Relaxed structures from a DFT study of the reaction SiH3N(CH3)2* → SiH2N(CH3)2* + H* on Si-terminated PtSi(011) (axes b < a < c) precovered with 5.1 F per nm²

They can include metastable forms and reference structures, such as a clean host or a free molecule. Learned potentials proposed many of the starting structures, and made any amorphous part.

A slab (F8Pt48Si48), relaxed in rev-vdW-DF2 with the first 48 atoms held:
104
Lattice="13.2958 0 0 -5.9615 11.8844 0 0 0 27.5" pbc="T T F"
Si 6.135 1.099 6
Si 12.101 1.52 6
Si 1.321 4.07 6
Si 7.286 4.491 6
Si -3.494 7.041 6
Si 2.472 7.462 6
Si 4.988 10.012 6
Si -2.342 10.433 6
Pt 3.877 0.831 6.859
Pt 8.06 2.352 6.859
Pt -0.938 3.802 6.859
Pt 3.245 5.323 6.859
Pt 7.544 6.773 6.859
Pt -1.569 8.294 6.859
Pt 2.729 9.744 6.859
Pt 6.912 11.265 6.859
Pt 10.164 0.376 7.21
Pt 1.167 1.826 7.21
Pt 5.35 3.347 7.21
Pt 9.648 4.797 7.21
Pt 0.535 6.318 7.21
Pt 4.834 7.768 7.21
Pt -4.279 9.289 7.21
Pt 0.019 10.739 7.21
Si 7.906 0.108 8.069
Si 10.422 2.658 8.069
Si 3.091 3.079 8.069
Si 5.607 5.629 8.069
Si -1.723 6.051 8.069
Si 0.793 8.601 8.069
Si 6.758 9.022 8.069
Si -4.021 11.572 8.069
Si 4.608 0.151 9.099
Si 7.124 2.701 9.099
Si -0.206 3.122 9.099
Si 2.31 5.672 9.099
Si 8.275 6.093 9.099
Si -2.505 8.643 9.099
Si 3.461 9.065 9.099
Si 5.977 11.615 9.099
Pt 0.567 0.984 9.958
Pt 4.866 2.433 9.958
Pt 9.049 3.955 9.958
Pt 0.051 5.405 9.958
Pt 4.234 6.926 9.958
Pt 8.533 8.376 9.958
Pt -0.58 9.897 9.958
Pt 3.719 11.347 9.958
Pt 6.356 4.934 10.223
Pt -3.27 10.86 10.242
Pt 6.929 0.477 10.255
Pt 11.161 1.95 10.257
Pt 2.146 3.444 10.32
Pt -2.69 6.411 10.272
Pt 1.55 7.894 10.27
Pt 5.798 9.379 10.269
Si 2.925 1.29 11.092
Si 8.915 1.644 11.104
Si -1.98 4.261 11.085
Si 6.514 7.228 11.077
Si -0.694 7.585 11.078
Si 1.7 10.218 11.064
Si 7.792 10.553 11.08
Si 4.156 4.576 11.156
Si 0.709 4.581 12.249
Si -0.481 1.18 12.273
Si 8.066 4.167 12.284
Si 3.211 7.104 12.295
Si 9.199 7.545 12.28
Si -1.607 10.097 12.278
Si 4.383 10.493 12.28
Si 5.445 1.684 12.488
Pt 10.498 0.925 13.028
Pt 1.517 2.335 13.017
Pt 5.768 3.989 12.965
Pt -3.963 9.835 13.048
Pt 0.396 11.291 13.049
Pt 3.588 0.326 13.11
Pt 10.024 5.359 13.118
Pt 0.856 6.878 13.056
Pt 5.194 8.281 13.076
Pt 2.421 9.307 13.14
Pt 7.818 1.872 13.21
Pt -1.258 3.373 13.155
Pt 3.017 4.861 13.244
Pt 7.266 6.376 13.158
Pt -1.8 7.822 13.169
Pt 6.677 10.786 13.166
Si 1.353 0.125 14.063
Si 9.744 3.095 14.116
Si -1.022 5.676 14.101
Si 4.991 5.999 14.126
Si 7.448 8.642 14.102
Si 0.154 9.057 14.085
Si 2.635 11.602 14.075
Si 2.537 3.301 14.971
F 1.12 0.243 15.649
F 3.694 2.499 15.726
F -0.817 5.507 15.681
F 4.891 6.159 15.722
F 7.686 8.479 15.679
F -0.084 9.188 15.666
F 2.866 11.442 15.654
F 1.497 3.653 16.127
